DFT results

Compound	Symmetry	Method	Result
HfZr5Pd6	C2/m	r2SCAN	Fermi-level DOS including spin-orbit effects 0.69 per eV per atom
Hf4GeN2	Cmcm	r2SCAN	stiffness matrix element C11 327 GPa; stiffness matrix element C12 135 GPa; stiffness matrix element C13 132 GPa; stiffness matrix element C22 296 GPa; stiffness matrix element C23 150 GPa; stiffness matrix element C33 325 GPa
PuSr2Rb3O6	C2/m	r2SCAN+U	per-atom electron population of the occupied O(2p) states 5.1; VBM-referenced center of mass of the occupied O 2p partial DOS -1.74 eV
Al4Ga4Ca3	Immm	r2SCAN	reflectivity for light of wavelength 450 nm 65 %; reflectivity for light of wavelength 550 nm 63 %; reflectivity for light of wavelength 633 nm 64 %; reflectivity for light of wavelength 650 nm 63 %
CaAuScTe3	P21/m	r2SCAN+rVV10 shifted to the HSE06 gap	calculated absorption onset energy minus bandgap 0.10 eV; direct absorption edge (α = 10 μm⁻¹) 1.93 eV; linear absorption coefficient (direct transitions, 589 nm) 15 per μm; photovoltaic efficiency limit of a 0.5 μm film from direct optical transitions 13.1 %
RuSr3N3	Cmcm	r2SCAN	shear modulus 44.4 GPa; Young's modulus 112 GPa; Poisson coefficient 0.26; volumetric mass density 5.25 g/cm^3; bulk modulus −V(∂P/∂V) 78.9 GPa; universal elastic anisotropy (AU) 0.30
NpTlSe2F	P2_1/m	r2SCAN+rVV10	in-plane me* 7.3 m₀; n-type DOS effective mass 16 m₀; effective density of states in the conduction band at room temperature 1.7e+21 cm⁻³; ΔE to next CB (same spin) 0.00 eV; hole eff. mass 3.8 m₀; in-plane mh* 2.6 m₀
Mn4CsCl9	I4_1/a	r2SCAN+U+rVV10	K/μ 1.90; P-wave velocity VP 3.50 km/s; shear-wave speed cs 1.95 km/s; average acoustic velocity 2.17 km/s; ΘD 221 K; κL,min 0.48 W/mK
V2MoRu	Fm-3m	r2SCAN	reflection dip wavelength λ_dip 660 nm; dip reflectivity R_dip 60 %
MnCa5Br12	C2/m	r2SCAN+U+rVV10	formation energy -2.12 eV/atom
Pt3Co8	C2/m	r2SCAN	ρ × λ (worst axis) 11.5 ×10⁻¹⁶ Ω m²; transport spin polarisation 51 %
Al9Ni2La	I4_1/amd	r2SCAN	unscreened free-carrier plasma energy ħω_p 3.65 eV; lowest bare plasma energy over all polarisations 3.17 eV; first (lowest) plasmon energy 15.35 eV; localized surface plasmon resonance quality factor −ε1/ε2 at 633 nm 0.26; solar absorptance of an opaque sample 31 %; T_lum (film thickness 10 nm) 16 %
BaCaMg6	Amm2	r2SCAN	ρ × λ (worst axis) 23.4 ×10⁻¹⁶ Ω m²
Rh5MoMg4	P4/mmm	r2SCAN	electric field gradient Vzz at Mo 3.88 ×10²¹ V/m²; EFG asymmetry parameter η at the Mo site 0.00; modulus of the molybdenum nuclear quadrupole coupling e²Qq/h 2.07 MHz; maximum molybdenum nuclear quadrupole resonance (NQR) frequency 0.620 MHz
UInS4	P2/m	r2SCAN+rVV10	atomic volume 24.8 A^3/atom
C18H16O6	P-1	r2SCAN+rVV10	effective hole mass along a direction 20° from the a axis 2.1 m₀; hole effective mass at 5° from [10−1] 9.1 m₀
Mo2VKO8	C2/c	HSE06	calculated band gap 2.58 eV
InVTiC	P-6m2	r2SCAN	atomic volume 14.2 A^3/atom
Mg2Zn2In	P4/mbm	r2SCAN	Zn 3d partial density of states at the Fermi level per eV per Zn atom 0.007; In 5s partial density of states at the Fermi level per eV per In atom 0.048; In 5p partial density of states at the Fermi level per eV per In atom 0.51
Nb2Ti	I4/mmm	r2SCAN	width of the photon-energy range with hyperbolic dispersion 0.00 eV; absorptive part ε2 of the interband dielectric function averaged from 800 to 2500 nm 48
MnCa3O4	Pmmm	r2SCAN+U	me* 0.80 m₀
KPt5Ge2	Immm	r2SCAN	reflectivity for light of wavelength 450 nm 58 %; reflectivity for light of wavelength 550 nm 55 %; reflectivity for light of wavelength 633 nm 57 %; reflectivity for light of wavelength 650 nm 57 %
Al6Ga12Zn	R-3	r2SCAN	C_abs/V of a small sphere in water (400–700 nm) 3.1 μm²/μm³; C_abs/V of a small sphere in water (700–1350 nm) 0.80 μm²/μm³
Ba4SrSb3O12	Im-3m	r2SCAN	per-atom electron population of the occupied O(2p) states 5.1; mean energy of the filled oxygen 2p states measured from the Fermi level -5.08 eV